formula; space group; method; result
orthorhombic Sr₃CaRh; #20; r2SCAN+rVV10; "EFG V_zz (Ca) -3.34 ×10²¹ V/m²; EFG asymmetry parameter η at the Ca site 0.18; Ca NQCC (absolute value) 3.30 MHz; frequency of the uppermost Ca NQR line 0.705 MHz; EFG V_zz (Rh) 2.43 ×10²¹ V/m²; EFG asymmetry parameter η at the Rh site 0.12"
tetragonal Ti₃Mo₂Ga; #123; r2SCAN; "elastic constant C11 236 GPa; elastic constant C12 128 GPa; elastic constant C13 111 GPa; elastic constant C33 238 GPa; elastic constant C44 19.8 GPa; elastic constant C66 56.7 GPa"
monoclinic Ca₃AgAu; #6; r2SCAN; DOS at E_F 0.57 per eV per atom
triclinic C₁₈H₂₄F₁₂N₈NiP₂; #2; r2SCAN+rVV10; electron effective mass m* 3.40 m_e